DFT-r2SCAN predicts that orthorhombic YRhGe [Pnma] has a density of 7.83 g/cm³, a cohesive energy of 5.53 eV/atom and a states at Fermi level of 0.397 per eV per atom.
DFT-r2SCAN gives Tm2Sn2O7 [Fd-3m] a formation energy of -2.88 eV per atom.
DFT-PBE gives orthorhombic Ca2YPt [Pnma] a density of 5.05 g/cm³, an energy above competing phases of 55 meV/atom, a cohesive energy of 3.99 eV/atom and a states at Fermi level of 1.11 per eV per atom.
r2SCAN+rVV10 gives KTlF2 [P21/m] a volume of 19.7 Å³ per atom.
r2SCAN+rVV10 gives ReSiN3 [P-3m1] a formation energy of -0.59 eV per atom.
DFT-r2SCAN gives orthorhombic PbAlF7 [Imma] a volume of 15.2 Å³ per atom.
DFT-r2SCAN predicts that cubic Laves phase GdIr2 has a net magnetic moment of 2.35 μB per atom. In experiments on it, the saturation moment per atom is 2.28 μB (cubic Laves).
r2SCAN predicts that Bi in Si(001) at +2% strain under Br at Δμ = −0.42 eV has a surface energy of 0.731 J/m², a clearing potential of -1.11 eV, a mean surface stress of 0.0902 N/m, a distance to a phase boundary of 0.66 eV and a segregation energy of -1.98 eV.
r2SCAN+rVV10 predicts that MgCd4Cl10 [R-3m] has a calculated band gap of 4.31 eV.
DFT-r2SCAN gives tetragonal MgZrAl2 [P4/mmm] a net magnetic moment of 0.00 μB per atom.
DFT-r2SCAN predicts that Sr2BiF [P21/c] has a calculated least direct gap of 1.27 eV.
r2SCAN-D4 predicts that ATO-type SiO2 containing 6 bridging NH groups has a stiffness under even strain of 32.7 GPa.